Simulation summary

Task: estimate the LAK on r2SCAN geometries result for P63mc 4H-SiC with 2.08% N occupancy of the C sublattice (1.0×10²¹ cm⁻³) (r2SCAN cell dimensions of the dopant-free crystal, periodic neutral dopants, k site 4-fold coordinated by Si, local point group 3m, spin-orbit effects excluded) (remark: not checked against measurements).
Answer: computed band gap of the pristine host 3.008 eV

Task: estimate the harmonic transition-state theory on optB88-vdW//rev-vdW-DF2 result for the surface step CH2CCCHCHC* + O* → CHCCCHCHC* + OH* on the (211) face of rhodium (remark: the same calculation in rev-vdW-DF2 missed its lab check on barriers).
Answer: log₁₀(k_1/s⁻¹), forward step, per site with θ = 1 for each adsorbed reactant, T = 200 °C 1.6, log₁₀(k_1/s⁻¹), forward step, per site with θ = 1 for each adsorbed reactant, T = 300 °C 3.7, log₁₀(k_1/s⁻¹), forward step, per site with θ = 1 for each adsorbed reactant, T = 400 °C 5.1 and log10 of the reverse rate constant in s⁻¹ at 300 °C, per site at unit coverages 1.2

Q: What does ωB97M-V//ωB97X-D3(BJ) give for the OCH2CF3⁻ + TiCl3 fragmentation channel of gas-phase TiCl3(OCH2CF3)⁻ (remark: not checked against measurements)?
A: The ΔE of dissociation at 0 K is 4.17 eV.

Q: What does r2SCAN + T-matrix and Boltzmann transport give for a vacancy on Zr's site in m-ZrO2 (charge state -4, free-carrier scattering neglected, defect concentration 1 × 10²⁰ cm⁻³, directionally averaged) (remark: this method missed its lab check on dopants that give free carriers; the defect's scattering is probably a little low; the change in the bonds probably reaches beyond the atoms calculated; the host's anharmonic force constants fit less well than usual; a lower structure may have been missed; this charge state may not be the stable one)?
A: The relative lowering of the 300 K lattice thermal conductivity is 34 % and the Δ(1/κ) at 300 K is 47 m K/kW.

Q: What does DFT-HSE06 give for Mn on Sn's site in rutile SnO2 (P42/mnm) (in its lowest form at each charge) (remark: the supercell may bias an open shell's anisotropy; not checked against measurements)?
A: The lowest principal value of the defect elastic dipole, q = +1, Fermi energy at the valence-band maximum (expansion positive) is -12.1 eV, the middle principal elastic dipole moment at charge +1, Fermi level at VBM (sign convention: positive expands the crystal) is -11.3 eV and the highest elastic dipole principal value for the defect with charge +1, Fermi level at the top of the valence band (expansion positive) is -6.1 eV.

Q: What does HSE06 on r2SCAN geometries give for a Ga atom (bonded to 5 O; 3.55 Å from the defect) at an O vacancy holding one H (charge -1; as H on metal; the missing O was bonded to 2 In, 1 Ga and 1 Zn; nearest metals Zn at 1.7 Å, Ga at 1.7 Å, In at 2.0 Å, In at 2.3 Å and Zn at 3.2 Å) in amorphous InGaZnO4 (cooled at 3 K/ps) (remark: such values missed their lab check; a learned potential made the glass; it may ionize in a larger cell; metals trap two of the electrons, and in HSE06 such forms are almost never as stable as charge +1)?
A: The gallium-71 quadrupolar coupling C_Q is 10.2 MHz.

Q: What does ωB97M-V//ωB97X-D3(BJ) give for the reactant complex of the gas-phase reaction CH3C(O)OH + cyclo[OSiH2OSiH2] → CH3C(O)OSiH2OSiH2OH (singlet; second reactant: a molecular model of a siloxane ring of two Si; surface modeled: silica) (remark: not checked against measurements)?
A: The enthalpy change from the free reactants at 298 K is -57.1 kJ/mol.

Task: estimate the LAK result for Ca2Au2Pb (P4/mbm) (r2SCAN structure).
Answer: ballistic conductance per unit area across the (001) plane 0.484 ×10¹⁵ S/m², ballistic conductance per unit area across the (100) plane 0.380 ×10¹⁵ S/m², ballistic conductance per unit area across the (110) plane 0.373 ×10¹⁵ S/m², ballistic conductance per unit area across the (101) plane 0.514 ×10¹⁵ S/m² and ballistic conductance per unit area across the (111) plane 0.517 ×10¹⁵ S/m²

Q: What does r2SCAN+rVV10 give for the reaction Al-O + NH3 → Al-NH2 + H-O of one molecule with one Al-O bond in amorphous HfAl2O5 (at one 1.8 Å bond picked for a low transition state, with the attacked Al bonded to 4 O, and the leaving O to 3 Al at angles of 120° and 131° to the bond, before the molecule comes) (remark: a learned potential made the glass)?
A: The Bader charge on Al at the site of attack is 2.50 e and the Bader charge of the leaving oxygen is -1.67 e.

Task: estimate the PBE0-D3(BJ)//ωB97X-D3(BJ) result for the gas-phase DI process e⁻ + Ga(CF3)3 → 2e⁻ + Ga(CF3)2⁺ + CF3 (remark: not checked against measurements).
Answer: thermochemical threshold at 0 K 10.64 eV

Task: estimate the r2SCAN+rVV10//rev-vdW-DF2 result for Si-terminated TiSi(210) (lattice parameters b < c < a) covered with atomic oxygen (surface cell area 0.97 nm²) (remark: not checked against measurements; the surface itself rearranges; at best metastable in rev-vdW-DF2; may be far too high, as forms that rebuild the surface were set aside).
Answer: mean formation energy per adsorbate at 19.5 per nm², against O2(g) -3.89 eV

Q: What does transition-state theory on r2SCAN+rVV10 give for MoCl5 adsorbed on TiN(111), with a full layer of O in the places of the next N, and H on one O in three (0.93 nm² cell) (remark: not checked against measurements; includes a rearrangement of the surface)?
A: The E_a(molecular desorption, 250 °C) in the Arrhenius rate law is 2.29 eV, the log10 of the frequency factor for molecular desorption in s⁻¹ at 250 °C is 17.8, the 150 °C rate constant for desorption as the intact molecule, as log10(k/s⁻¹) is -9.5, the 250 °C rate constant for desorption as the intact molecule, as log10(k/s⁻¹) is -4.2, the 350 °C rate constant for desorption as the intact molecule, as log10(k/s⁻¹) is -0.7 and the 450 °C rate constant for desorption as the intact molecule, as log10(k/s⁻¹) is 1.8.

Task: estimate the ωB97X-D3(BJ) result for the product complex of the gas-phase ligand exchange Ti(N(CH3)2)3Cp + BH3 → TiH(N(CH3)2)2Cp + BH2N(CH3)2 (multiplicity = 1).
Answer: entropy relative to the separated reactants at 298 K and 1 bar -207.2 J/(mol K), length of the additional N-B bond between the two reactants 1.58 Å, Mayer bond order for the additional inter-reactant N-B bond 0.75 and net charge of the first reactant fragment from Hirshfeld population analysis 0.31 e

Task: estimate the r2SCAN-D4//ωB97X-D3(BJ) result for the gas-phase dissociative electron attachment e⁻ + Ga(OMe)2 → Ga(OMe) + OCH3⁻ (remark: not checked against measurements).
Answer: thermochemical threshold at 0 K 0.17 eV

Task: estimate the CCSD(T)//ωB97X-D3(BJ) result for the gas-phase dissociative ionization e⁻ + LaHEt2 → LaHEt + C2H5⁺ + 2 e⁻ (remark: not checked against measurements).
Answer: thermochemical threshold at 0 K 10.77 eV

Task: estimate the HSE06 ΔSCF result for a Ga atom (bonded to 4 O at 1.85 to 2.00 Å; 1.8 Å from the defect's centre; 0.8 Å into the amorphous Al2O3 from the interface) at an O vacancy with added 2 H (charge +4; 0.7 Å into the amorphous InGa3Zn2O8 from the interface) in a stack of non-crystalline Al2O3 layer over a non-crystalline InGa3Zn2O8 underlayer (remark: atoms' shifts narrowly missed their lab check; one small model of the interface; includes a wider rearrangement of the stack; the passivant doesn't stay bonded at the defect).
Answer: E_B(Ga 2p, with defect) − E_B(Ga 2p, same atom without defect) 1.23 eV

Q: What does transition-state theory on r2SCAN+rVV10 give for a single Al adatom on Si(111), with one H on each top Si atom (remark: this method missed its lab check on barriers; the adatom is only metastable, as it can react with the surface; may depend on the cell and k-mesh; only a scale, as the barrier is under 3 kT)?
A: The adatom hop rate per path along the easy diffusion direction at 25 °C is 2.8e+11 s⁻¹, the adatom hop rate per path along the easy diffusion direction at 100 °C is 4.3e+11 s⁻¹, the adatom hop rate per path along the easy diffusion direction at 250 °C is 6.8e+11 s⁻¹ and the adatom hop rate per path along the easy diffusion direction at 400 °C is 8.9e+11 s⁻¹.

Task: estimate the transition-state theory on rev-vdW-DF2//r2SCAN+rVV10 (no better than guessing on published processes) result for the initial uptake of bis(ethylcyclopentadienyl)ruthenium after the inhibitor 3-hexyne (100 Pa; a full layer wherever it stays) on bare W(110) vs. methylated a-SiO2 as a SiOCH model (2.8 nm⁻² Si-CH3, 1.4 nm⁻² OH) (precursor pressure of 10 Pa) (remark: this method missed its lab check on sticking probabilities; first steps on ideal surfaces, not a film's selectivity; one patch of a glass that a learned potential made; the limits are for a further step that takes 1 s or no time; the slab may have a lower form; this approach missed its lab check on selectivity; uptake on SiOCH may be too high; uptake on W(110) is rough).
Answer: lower bound on the base-10 logarithm of the uptake rate on W(110) relative to SiOCH at 150 °C -0.4 and upper end of the range of log10(rate on W(110) / rate on SiOCH) for uptake at 150 °C 2.6

Task: estimate the transition-state theory on rev-vdW-DF2//r2SCAN+rVV10 result for (cyclopentadienyl)tris(dimethylamido)hafnium adsorbed on a full inhibitor layer of methanesulfonic acid (bound by MeSO3H + NH2* → CH3SO3* + NH3; 3.4 per nm²) on amorphous Si3N4 with surface densities of 4.3 NH2 and 4.3 NH per nm² (1.16 nm² supercell) (remark: not checked against measurements; one patch of a glass that a learned potential made; the slab has a lower form; with estimated vibrations).
Answer: 150 °C rate constant for desorption as the intact molecule, as log10(k/s⁻¹) 11.9

Task: estimate the r2SCAN on HSE06 geometries result for the H-N pair (H_i–N_O) in hafnon (HfSiO4) (charge +1, spin 1/2, about C1 symmetry, nucleus: N with 1 H at 1.03 Å, 1 Si at 1.75 Å and 2 Hf at 2.23 to 2.69 Å, part of the defect and with the most spin) (remark: this charge is never the stable one).
Answer: ¹⁴N nuclear quadrupole coupling constant 4.29 MHz and spin-up minus spin-down electron count in the atom's Voronoi cell 0.703 electrons

Q: What does HSE06 ΔSCF on r2SCAN geometries give for interstitial H in Si2N2O (Cmc21) (charge -1, atom: N with 3 Si at 1.69 to 1.98 Å, 3.5 Å from the defect) (remark: such values missed their lab check)?
A: The ΔBE(N 1s) vs. defect-free bulk is -1.68 eV.

Task: estimate the r2SCAN+rVV10 on rescaled r2SCAN geometries result for S trapped at a vacancy in Ir (No. 225) (remark: not checked against measurements; the small cell strains the interstitial, raising its energy).
Answer: log₁₀ c_v for 50% S trapping at 100 °C (c_v in vacancies per host atom) -61.6, log₁₀ c_v for 50% S trapping at 400 °C (c_v in vacancies per host atom) -34.9 and log₁₀ c_v for 50% S trapping at 800 °C (c_v in vacancies per host atom) -22.5

Q: What does DFT-PBEsol give for the step along [001] on the (110) surface of MoSi2 (C11b structure, unreconstructed, one layer high, from the vicinal (320) surface with terraces 11.3 Å wide, mean over the Mo atoms with 8 neighbours within 3.13 Å)?
A: The z − z_bulk (z along the outward normal of the vicinal surface) is -0.09 Å, the average change from bulk in the lengths of bonds to neighboring atoms is -1.0 % and the ε_d − E_F (occupied states only) is -2.37 eV.

Q: What does B2GP-PLYP-D3(BJ)//ωB97X-D3(BJ) give for the gas-phase reaction e + InOF → InF + O⁺ + 2e (remark: not checked against measurements)?
A: The thermochemical threshold at 0 K is 15.64 eV.